Relaxed structures from a DFT study of N on O's site in amorphous Ga-Zn oxide (Ga:Zn = 5:1)

They can include metastable forms and reference structures, such as a clean host or a free molecule. Learned potentials proposed many of the starting structures, and made any amorphous part.

A periodic cell (Ga60NO101Zn12, charge -1), relaxed in HSE06:
174
Lattice="12.8269 0 0 0 12.8269 0 0 0 12.8269" pbc="T T T"
O 5.41 6.101 0.124
Ga 5.058 12.779 0.197
Ga 1.541 4.053 0.279
O 8.109 5.218 0.334
O 2.41 8.883 0.314
Ga 8.45 9.001 0.443
O 6.664 2.834 0.678
Ga 6.335 4.648 0.753
O 10.272 8.859 0.783
Ga 3.857 9.924 0.811
Ga 1.279 11.765 0.803
O 11.175 1.065 0.976
O 12.505 4.841 0.96
O 0.067 10.341 1.015
O 12.738 7.575 1.094
O 3.841 0.791 1.345
Ga 0.152 1.777 1.347
O 2.227 5.564 1.305
Ga 5.717 7.666 1.335
Ga 11.011 10.529 1.347
Ga 3.602 2.554 1.417
O 6.378 12.47 1.418
Ga 1.105 8.921 1.587
O 9.298 11.248 1.704
O 7.457 8.23 1.828
O 2.673 11.114 1.764
Zn 7.154 1.361 1.907
O 1.834 2.933 1.91
Ga 8.745 4.877 2.02
Ga 0.657 6.202 2.046
O 0.794 0.19 2.125
O 4.598 3.928 2.245
O 4.957 9.483 2.256
Ga 11.417 4.393 2.417
O 10.174 5.964 2.43
Ga 3.557 5.502 2.531
Ga 10.468 1.669 2.588
O 9.724 3.427 2.561
O 7 4.977 2.586
O 12.146 2.718 2.725
O 4.746 6.841 2.667
Zn 5.75 11.257 2.791
O 1.587 7.788 2.998
O 8.802 0.871 3.088
O 11.625 10.724 3.183
Zn 3.003 12.752 3.216
Ga 8.824 11.845 3.365
O 12.593 5.482 3.523
Ga 12.644 12.226 3.535
O 6.643 2.254 3.596
Ga 5.925 3.902 3.647
Ga 7.737 8.898 3.567
O 7.383 10.71 3.681
O 11.389 0.652 3.939
Zn 1.763 3.26 3.908
Ga 10.588 6.918 3.945
Zn 4.69 8.416 3.861
O 9.463 8.442 3.996
O 4.449 11.789 4.089
O 2.845 5.053 4.193
O 11.918 8.174 4.244
O 2.974 1.758 4.265
Ga 10.788 9.721 4.567
Ga 8.119 1.824 4.701
Ga 0.846 7.782 4.679
O 6.484 8.216 4.681
O 1.172 12.076 4.714
O 9.637 11.185 4.884
Ga 11.811 1.96 5.219
O 0.283 3.269 5.197
O 5.433 4.777 5.213
O 10.671 5.679 5.311
O 3.619 7.715 5.256
O 10.057 2.446 5.407
Ga 12.523 5.029 5.515
Ga 3.864 5.873 5.508
O 7.893 0.242 5.632
O 1.368 9.175 5.807
Ga 4.915 11.784 5.823
O 0.848 6.444 5.944
Ga 3.46 1.711 6.002
N 7.528 2.913 6.195
Ga 8.243 11.269 6.175
O 4.914 0.708 6.411
Ga 7.074 7.918 6.407
O 11.241 9.729 6.42
Ga 0.928 12.613 6.419
Ga 3.126 9.008 6.502
O 12.165 0.711 6.579
Ga 6.852 4.615 6.563
O 7.687 6.225 6.6
O 8.407 9.206 6.635
O 6.458 11.12 6.653
O 3.987 10.534 6.81
Zn 6.686 1.261 6.945
Ga 9.218 2.808 7.017
Ga 0.122 9.71 7.039
O 2.234 0.809 7.086
Ga 10.22 5.631 7.132
Zn 10.585 0.049 7.316
O 3.208 3.062 7.288
O 11.867 4.565 7.254
O 4.011 5.938 7.351
Ga 9.956 8.801 7.502
O 5.709 8.439 7.576
O 0.849 11.263 7.666
O 9.273 11.606 7.716
Zn 1.188 7.114 7.798
O 10.479 7.173 7.923
O 9.246 4.347 7.966
O 2.859 8.161 8.11
O 9.767 1.547 8.246
Ga 4.136 4.321 8.175
O 5.999 4.266 8.248
Ga 5.759 10.28 8.155
O 0.077 8.646 8.499
Ga 4.514 7.498 8.633
Ga 2.3 1.807 8.661
O 6.933 0.845 8.797
Ga 12.672 4.276 8.858
O 1.095 5.621 8.921
O 10.069 9.457 9.289
O 4.781 11.476 9.267
O 0.875 2.814 9.412
O 7.215 10.075 9.354
Ga 8.838 10.856 9.352
Ga 8.584 0.944 9.521
Ga 1.157 11.495 9.506
O 1.398 0.445 9.727
Zn 5.302 0.451 9.684
O 3.838 1.763 9.735
Ga 11.81 9.268 9.827
Zn 9.541 3.964 9.883
O 3.486 4.424 9.913
Ga 6.51 4.968 9.886
O 5.397 6.454 9.961
O 12.231 11.093 9.992
O 11.406 4.304 10.153
O 4.825 8.877 10.178
O 8.219 5.37 10.297
Ga 2.088 5.53 10.423
O 2.183 10.289 10.409
O 8.995 12.256 10.513
Ga 3.994 10.493 10.564
O 8.6 2.387 10.702
Ga 0.411 1.606 10.852
O 11.421 1.059 10.982
Ga 4.212 3.054 10.982
O 2.848 7.075 11.016
Zn 6.751 9.236 11.033
O 5.981 3.634 11.077
O 12.477 8.484 11.313
Zn 1.639 8.607 11.352
Ga 4.632 7.231 11.515
Ga 11.82 12.128 11.466
O 5.721 0.945 11.615
O 0.865 4.974 11.633
Ga 7.129 2.178 11.847
Ga 8.767 6.236 11.791
O 8.03 7.893 11.845
Ga 11.73 4.715 11.963
O 10.622 6.322 11.999
O 0.676 12.518 12.116
Ga 10.229 1.821 12.31
O 4.314 11.209 12.291
O 7.745 10.445 12.387
O 0.613 2.443 12.493
O 10.614 11.3 12.466
O 3.336 3.338 12.561
O 10.421 3.575 12.554
Ga 8.81 11.92 12.622
Ga 11.451 7.788 12.676
O 5.152 8.608 12.67
O 8.587 0.933 12.813
